First-principles data

Zn+Hf co-substituted rocksalt AlN (cation-site fractions: 16.7% Zn, 16.7% Hf), fully relaxed Al32Zn8Hf8N48 supercell, one special quasi-random structure | r²SCAN+rVV10 | cell volume divided by the number of cation sites 18.50 Å3
polar Pca2₁ Hf0.5Zr0.5O2 with cation-site Ta and anion-site N fractions of 3.12% and 1.56% respectively, stress-free, one Zr16Hf15TaO63N SQS, homogeneous ferroelectric reversal along the tetragonal-mediated path | r²SCAN+rVV10 | transition-state volume per cation 33.53 Å3 | calculated band gap (at the transition state) 4.3 eV
polar Pca2₁ phase of Hf0.5Zr0.5O2 with 6.25 cat.% Sr and compensating vacancies on 3.12% of O sites, (001) film, equibiaxial strain 0%, one SQS realization, cell contents Hf15Zr15Sr2O62 | r²SCAN+rVV10 | cell volume divided by the number of cation sites 34.02 Å3 | average polar distortion amplitude per anion, measured from the fluorite positions 0.277 Å | half the trace of the in-plane stress tensor (tensile positive) 0.1 GPa
Mg and Si co-doped wurtzite AlN (16.7% and 16.7% of cation sites, respectively), (0001) film, equibiaxial strain 0%, one SQS realization, cell contents Al32Mg8Si8N48 | r²SCAN+rVV10 | cell volume divided by the number of cation sites 20.95 Å3 | unit-cell c/a ratio 1.599 | mean dimensionless internal parameter, u 0.3819 | half the trace of the in-plane stress tensor (tensile positive) 0.0 GPa
lutetium-doped wurtzite AlN (16.7% of cation sites), (0001) layer under equibiaxial strain of -2%, one Al40Lu8N48 special quasi-random cell, domain-wall-free polarity inversion through the h-BN-like layered structure | r²SCAN+rVV10 | transition-state volume per cation 20.16 Å3 | axial ratio c/a at the transition state 1.500 | calculated band gap (at the transition state) 2.8 eV
wurtzite GaN with B on 4.17% of the cation sites, stress-free, one quasi-random Ga46B2N48 cell, lowest unconstrained path found for polarization reversal in 48 formula units | r²SCAN+rVV10 | transition-state volume per cation 22.62 Å3 | axial ratio c/a at the transition state 1.650 | calculated band gap (at the transition state) 2.3 eV
lanthanum- and aluminum-doped Pca2_1 Hf0.5Zr0.5O2 with the two dopants on 3.12% and 3.12% of the cation sites respectively and 1.56% of the O sites vacant for charge compensation, zero external stress, single Hf15Zr15LaAlO63 SQS cell, concerted ferroelectric switching by O migration across the cation layers via Pbcm | r²SCAN+rVV10 | transition-state volume per cation 32.87 Å3 | calculated band gap (at the transition state) 4.0 eV
HfO2:Te (Pca2₁, Te on 3.12% of cation sites), zero external stress, single Hf31TeO64 SQS cell, concerted ferroelectric switching by O migration across the cation layers via Pbcm | r²SCAN+rVV10 | transition-state volume per cation 32.55 Å3 | calculated band gap (at the transition state) 3.9 eV
ZrO2:Ge (Pca2₁, Ge on 6.25% of cation sites), (111) film, -2% biaxial strain, Zr30Ge2O64 SQS cell, homogeneous polarization switching via Pbcm with O crossing the cation planes | r²SCAN+rVV10 | transition-state volume per cation 32.41 Å3 | calculated band gap (at the transition state) 4.1 eV
(Zn, Zr) co-doped layered hexagonal AlN with 4.17% Zn and 4.17% Zr on the cation sites, layers held flat, fully relaxed Al44Zn2Zr2N48 supercell, one special quasi-random structure | r²SCAN+rVV10 | cell volume divided by the number of cation sites 19.96 Å3 | unit-cell c/a ratio 1.265
Be and Zr co-doped wurtzite AlN (8.33% and 8.33% of cation sites, respectively), fully relaxed Al40Be4Zr4N48 supercell, one special quasi-random structure | r²SCAN+rVV10 | cell volume divided by the number of cation sites 21.08 Å3 | unit-cell c/a ratio 1.579 | mean dimensionless internal parameter, u 0.3859
Al0.83Sc0.17N with 12.5% cation-site Y doping in the layered-hexagonal (h-BN-type) phase, layers held planar, fully relaxed Al34Sc8Y6N48 supercell, one special quasi-random structure | r²SCAN+rVV10 | cell volume divided by the number of cation sites 22.41 Å3 | unit-cell c/a ratio 1.263
polar Pca2₁ phase of HfO2 with 6.25 cat.% Al and compensating vacancies on 1.56% of O sites, (001) film, equibiaxial strain +1%, one SQS realization, cell contents Hf30Al2O63 | r²SCAN+rVV10 | cell volume divided by the number of cation sites 33.32 Å3 | average polar distortion amplitude per anion, measured from the fluorite positions 0.229 Å | half the trace of the in-plane stress tensor (tensile positive) 4.2 GPa
Hf0.5Zr0.5O2:Y (12.5 cat%) in the monoclinic P21/c phase with compensating V_O on 3.12% of sites, on a (001) polar-phase template at -2% epitaxial strain, in its own energetically favored orientation, one Hf14Zr14Y4O62 quasirandom configuration | r²SCAN+rVV10 | cell volume divided by the number of cation sites 34.27 Å3 | half the trace of the in-plane stress tensor (tensile positive) -9.6 GPa
wurtzite AlN with Be on 4.17% of the cation sites and O on 4.17% of the anion sites, stress-free, one quasi-random Al46Be2N46O2 cell | r²SCAN+rVV10 | cell volume divided by the number of cation sites 20.56 Å3 | unit-cell c/a ratio 1.598 | mean dimensionless internal parameter, u 0.3806
yttrium-doped wurtzite Al0.75Sc0.25N (12.5% of cation sites), σ = 0, Al30Sc12Y6N48 SQS (one configuration), lowest path found for P reversal of 48 f.u., no constraint on the path | r²SCAN+rVV10 | transition-state volume per cation 24.31 Å3 | axial ratio c/a at the transition state 1.511 | calculated band gap (at the transition state) 3.1 eV
aluminum- and titanium-doped Pca2_1 Hf0.5Zr0.5O2 with the two dopants on 12.5% and 6.25% of the cation sites respectively and 3.12% of the O sites vacant for charge compensation, stress-free cell, one SQS of composition Hf13Zr13Al4Ti2O62, uniform +P to -P reversal, polar ↔ spacer layers | r²SCAN+rVV10 (remark: a more distorted form of the stress-free polar phase is lower) | transition-state volume per cation 32.78 Å3 | calculated band gap (at the transition state) 3.5 eV
polar orthorhombic (Pca21) HfO2 with Al on 6.25% of the cation sites and Ta on 6.25% of the cation sites, stress-free, one quasi-random Hf28Al2Ta2O64 cell, uniform polarization reversal through the tetragonal structure | r²SCAN+rVV10 (remark: the tetragonal structure is distorted) | transition-state volume per cation 33.23 Å3 | calculated band gap (at the transition state) 4.3 eV
polar Pca2₁ HfO2 with cation-site V and anion-site N fractions of 12.5% and 6.25% respectively, σ = 0, Hf28V4O60N4 SQS (one configuration), lowest path found for P reversal of 32 f.u., no constraint on the path | r²SCAN+rVV10 | transition-state volume per cation 33.41 Å3 | calculated band gap (at the transition state) 2.1 eV
scandium-doped wurtzite GaN (25% of cation sites), (0001) layer under equibiaxial strain of 0%, one Ga36Sc12N48 special quasi-random cell, domain-wall-free polarity inversion through the h-BN-like layered structure | r²SCAN+rVV10 | transition-state volume per cation 22.59 Å3 | axial ratio c/a at the transition state 1.496 | calculated band gap (at the transition state) 2.4 eV
polar orthorhombic ZrO2 (space group Pca2_1) with 6.25% of the cations replaced by Gd and 6.25% by Ta, stress-free, one Zr28Gd2Ta2O64 SQS, homogeneous ferroelectric reversal along the tetragonal-mediated path | r²SCAN+rVV10 (remark: 4f levels left out) | transition-state volume per cation 34.27 Å3 | calculated band gap (at the transition state) 4.3 eV
cerium-doped Hf0.5Zr0.5O2, monoclinic P21/c polymorph, 6.25% cation-site doping, on a (111) polar-phase template at +1% epitaxial strain, in its own energetically favored orientation, one Hf15Zr15Ce2O64 quasirandom configuration | r²SCAN+rVV10 | cell volume divided by the number of cation sites 33.60 Å3 | half the trace of the in-plane stress tensor (tensile positive) -4.7 GPa
polar orthorhombic HfO2 (space group Pca2_1) with 3.12% of the cations replaced by Lu and 3.12% by Ta, stress-free, one Hf30LuTaO64 SQS, homogeneous ferroelectric reversal along the tetragonal-mediated path | r²SCAN+rVV10 | transition-state volume per cation 33.26 Å3 | calculated band gap (at the transition state) 4.4 eV
Hf0.5Zr0.5O2 in the antipolar Pbca structure with a cation-site Ti doping level of 6.25%, on a (111) polar-phase template at +1% epitaxial strain, in its own energetically favored orientation, one Hf15Zr15Ti2O64 quasirandom configuration | r²SCAN+rVV10 | cell volume divided by the number of cation sites 33.43 Å3 | half the trace of the in-plane stress tensor (tensile positive) 5.2 GPa